First-principles data

formula, symmetry, functional, occupied Ni d-band center [eV]
Ni2SnP, "Pnma, orthorhombic", r2SCAN meta-GGA, -2.54